Calculated properties

Task: estimate the DFT-r2SCAN result for CrPd12Al3 (P4/mmm).
Answer: density of electronic states at ε_F 0.73 per eV per atom

Task: estimate the DFT-r2SCAN result for Pt3Sc4Ge (R-3m).
Answer: density of electronic states at ε_F 0.59 per eV per atom

Task: estimate the DFT-r2SCAN result for Pd5ScSi (P4/mmm).
Answer: density of electronic states at ε_F 0.16 per eV per atom

Task: estimate the DFT-r2SCAN result for In2Pd8V (C2/m).
Answer: density of electronic states at ε_F 0.48 per eV per atom

Task: estimate the DFT-r2SCAN result for Au2Sr3Si4 (C2/m).
Answer: density of electronic states at ε_F 0.39 per eV per atom

Task: estimate the DFT-r2SCAN result for GaAu8Cu2 (C2/m).
Answer: density of electronic states at ε_F 0.27 per eV per atom

Task: estimate the r2SCAN+rVV10 result for Bi3In4Mg (P-1).
Answer: density of electronic states at ε_F 0.36 per eV per atom

Q: What does r2SCAN+rVV10 give for USc2Cs3S6 (C2/m)?
A: The density of electronic states at ε_F is 0.16 per eV per atom.

Task: estimate the r2SCAN+rVV10 result for VFe2Se4 (Cm).
Answer: density of electronic states at ε_F 0.48 per eV per atom

Q: What does DFT-r2SCAN give for Sn3In4 (R-3m)?
A: The density of electronic states at ε_F is 0.51 per eV per atom.

Q: What does DFT-r2SCAN give for RuNiTa6 (Pm-3)?
A: The density of electronic states at ε_F is 0.63 per eV per atom.

Q: What does DFT-r2SCAN give for CoZrC (P-62m)?
A: The density of electronic states at ε_F is 0.25 per eV per atom.

Task: estimate the DFT-r2SCAN result for NbTiHf2O (P4/mmm).
Answer: density of electronic states at ε_F 0.73 per eV per atom

Q: What does DFT-r2SCAN give for Mg6ZnIn2 (P-62m)?
A: The density of electronic states at ε_F is 0.40 per eV per atom.

Q: What does DFT-r2SCAN give for FePt5Cu4 (P4/mmm)?
A: The density of electronic states at ε_F is 0.58 per eV per atom.

Q: What does DFT-r2SCAN give for Sr2Au4Al3Ge (P-4m2)?
A: The density of electronic states at ε_F is 0.36 per eV per atom.